Calculated properties

[r2SCAN] polar o-Hf0.25Zr0.75O2 with 6.25% of the cations replaced by La and 1.56% of the O sites left vacant as compensation, zero pressure, single Zr23Hf7La2O63 SQS realization, uniform (no nucleation or domain walls) switching through the tetragonal phase (remark: the same calculation in r2SCAN+rVV10 missed its lab check; real films switch at far lower fields): intrinsic Ec from the steepest slope of the path (forward) = 8.0 MV/cm, intrinsic switching field from the maximum slope of the energy path, backward = 4.3 MV/cm
[LDA] titanium-doped HfO2 in the polar Pca2_1 phase, Ti on 12.5% of cation sites, (001) film, +2% biaxial strain, Hf28Ti4O64 SQS cell, homogeneous polarization switching with polar and spacer layers interchanged (remark: the same calculation in r2SCAN+rVV10 missed its lab check; real films switch at far lower fields): intrinsic Ec from the steepest slope of the path (forward) = 39.2 MV/cm, intrinsic switching field from the maximum slope of the energy path, backward = 32.6 MV/cm
[r2SCAN] polar orthorhombic (Pca21) HfO2 with Mg on 3.12% of the cation sites and Mo on 3.12% of the cation sites, stress-free, one quasi-random Hf30MgMoO64 cell, uniform polarization reversal through the tetragonal structure (remark: the same calculation in r2SCAN+rVV10 missed its lab check; real films switch at far lower fields): intrinsic Ec from the steepest slope of the path (forward) = 12.6 MV/cm, intrinsic switching field from the maximum slope of the energy path, backward = 15.4 MV/cm
[PBEsol] wurtzite-structure Al0.75Sc0.25N with 6.25% cation-site occupancy by silicon and 2.08% charge-compensating metal-site vacancies, biaxially strained (+1%) (0001) film, single Al32Sc12Si3N48 SQS, coherent polarization reversal through the layered hexagonal phase (remark: the same calculation in r2SCAN+rVV10 missed its lab check; real films switch at far lower fields): intrinsic Ec from the steepest slope of the path (forward) = 19.5 MV/cm, intrinsic switching field from the maximum slope of the energy path, backward = 20.1 MV/cm
[r2SCAN+rVV10] Pca2₁ HfO2 with Mg on 6.25% and Nb on 12.5% of the cation sites, unstressed, a single quasi-random Hf26Nb4Mg2O64 supercell, uniform P reversal in which polar and spacer layers trade places (remark: this method missed its lab check; real films switch at far lower fields): intrinsic Ec from the steepest slope of the path (forward) = 10.5 MV/cm, intrinsic switching field from the maximum slope of the energy path, backward = 12.2 MV/cm
[r2SCAN+rVV10] w-ZnO with 4.17% Se on the anion sublattice, Zn48O46Se2 cell at zero stress, uniform ferroelectric switching through the h-BN-like structure (remark: this method missed its lab check; real films switch at far lower fields): intrinsic Ec from the steepest slope of the path (forward) = 21.8 MV/cm, intrinsic switching field from the maximum slope of the energy path, backward = 21.8 MV/cm
[LDA] polar o-Hf0.5Zr0.5O2 with 12.5% of the cations replaced by Sc and 3.12% of the O sites left vacant as compensation, biaxially strained (0%) (111) film, single Hf14Zr14Sc4O62 SQS, coherent polarization reversal through the tetragonal structure (remark: the same calculation in r2SCAN+rVV10 missed its lab check; real films switch at far lower fields): intrinsic Ec from the steepest slope of the path (forward) = 6.6 MV/cm, intrinsic switching field from the maximum slope of the energy path, backward = 5.0 MV/cm
[r2SCAN+rVV10] (Ca, Si)-codoped w-Al0.75Sc0.25N with Ca on 2.08% and Si on 2.08% of cation sites, zero pressure, single Al34Sc12SiCaN48 SQS realization, uniform (no nucleation or domain walls) switching through the layered hexagonal structure (remark: this method missed its lab check; real films switch at far lower fields): intrinsic Ec from the steepest slope of the path (forward) = 18.5 MV/cm, intrinsic switching field from the maximum slope of the energy path, backward = 17.3 MV/cm
[r2SCAN] (Ca, Hf)-codoped w-GaN with Ca on 8.33% and Hf on 8.33% of cation sites, biaxially strained (0%) (0001) film, single Ga40Ca4Hf4N48 SQS, coherent polarization reversal through the layered hexagonal phase (remark: the same calculation in r2SCAN+rVV10 missed its lab check; real films switch at far lower fields): intrinsic Ec from the steepest slope of the path (forward) = 35.3 MV/cm, intrinsic switching field from the maximum slope of the energy path, backward = 34.3 MV/cm
[r2SCAN] wz-ZnO with a cation-site Cd concentration of 25%, biaxially strained (0%) (0001) film, single Zn36Cd12O48 SQS, coherent polarization reversal through the layered hexagonal phase (remark: the same calculation in r2SCAN+rVV10 missed its lab check; real films switch at far lower fields): intrinsic Ec from the steepest slope of the path (forward) = 26.4 MV/cm, intrinsic switching field from the maximum slope of the energy path, backward = 26.4 MV/cm
[r2SCAN] Pca2₁ HfO2 with Ba on 3.12% and Mo on 3.12% of the cation sites, stress-free, single Hf30BaMoO64 special quasirandom structure, collective polarization reversal through the Pbcm intermediate with oxygen crossing the cation planes (remark: the same calculation in r2SCAN+rVV10 missed its lab check; real films switch at far lower fields): intrinsic Ec from the steepest slope of the path (forward) = 18.1 MV/cm, intrinsic switching field from the maximum slope of the energy path, backward = 19.4 MV/cm
[r2SCAN] polar orthorhombic (space group No. 29) Hf0.5Zr0.5O2 with Mg on 3.12% of cation sites, compensating V_O on 1.56% and uncompensated V_O on 1.56% of O sites, zero pressure, single Zr16Hf15MgO62 SQS realization, uniform (no nucleation or domain walls) switching through the tetragonal phase (remark: the same calculation in r2SCAN+rVV10 missed its lab check; real films switch at far lower fields): intrinsic Ec from the steepest slope of the path (forward) = 10.3 MV/cm, intrinsic switching field from the maximum slope of the energy path, backward = 10.2 MV/cm